Simulation summary

When tetragonal RuNaO2F2 in P-421c is calculated with DFT-r2SCAN, the volume is 12 Å³ per atom.
When orthorhombic AlCoBeO4 in Pnma is calculated with r2SCAN+U, the volume is 8 Å³ per atom.